LaFeGe [P4/nmm] by DFT-HSE06 => bulk modulus 58 GPa
Zr₆CN [P312] by r²SCAN+rVV10 (remark: doubtful: it includes the strain energy of another functional's geometry) => formation energy -0.80 eV per atom
gallium vanadate [I-4] by DFT-HSE06 => lattice constant a 5.564 Å, lattice constant c 8.058 Å, density 2.458 g/cm³, mean distance to the nearest neighbour 1.712 Å, mean distance from V to its 4 nearest neighbours 1.691 Å
Ag₂CuNi [Cmm2], m/n superlattice, m = 2, n = 2 by DFT-PBEsol => formation energy 0.12 eV per atom
1T-VSeS [P3m1], m/n superlattice, m = 1, n = 1 by rev-vdW-DF2 => density 4.953 g/cm³, mean distance to the nearest neighbour 2.388 Å, lattice constant a 3.247 Å, lattice constant c 5.948 Å, mean distance from Se to its 3 nearest neighbours 2.487 Å, mean distance from S to its 3 nearest neighbours 2.339 Å
RbTlF₂ [Amm2], m/n superlattice, m = 1, n = 1 by r²SCAN+rVV10 => volume 21.8 Å³ per atom
Cd4SeTe3 [P3m1] by Stillinger-Weber (force field) => volume 32.3 Å³ per atom
MgCoPtSi2 [Amm2], 2 + 2 superlattice by DFT-r2SCAN => mean distance from Co to its 4 nearest neighbours 2.287 Å
ScTaN2 [R3m] by DFT (LDA) => calculated band gap 0.00 eV
Hf2Sn2S2Se5Te [P3m1], 2 + 2 superlattice by rev-vdW-DF2 => formation energy -0.84 eV per atom
scheelite-type barium tungstate [I4₁/a] by BLYP+U (remark: doubtful) => hole mass (harmonic mean over directions) 3.326 m_e
MnCuCo₄Sn₂ [P4/mmm], m/n superlattice, m = 2, n = 2 by DFT-HSE06 (remark: doubtful: it relaxed to a cell whose proportions differ from the given one's by over 8%) => calculated band gap 0.00 eV
SrNiPtGe [P2/m], m/n superlattice, m = 1, n = 1 by DFT-r2SCAN => density 8.254 g/cm³, mean distance to the nearest neighbour 2.616 Å, lattice constant a 5.836 Å, lattice constant b 4.210 Å, lattice constant c 7.329 Å, β of the conventional cell 112.3 °
WBO₄ [I-4] by DFT-r2SCAN => density of states within about 0.4 eV of the Fermi level 0.417 states/eV per atom
MoPt2-type VPt2 [Immm] by PET-MAD-S 1.6 (machine-learned potential) => bulk modulus 219 GPa
HfIrNiSi3 [R3m] by PET-OMat-S (machine-learned potential) => bulk modulus 163 GPa